polar o-phase ZrO2 (Pca21, No. 29) with Se at an anion-site fraction of 3.12%, fully relaxed Zr32O62Se2 supercell by r²SCAN+rVV10 -> Q_Bader(Zr), mean 2.66 e, Q_Bader(O), mean -1.34 e, Q_Bader(Se), mean -1.02 e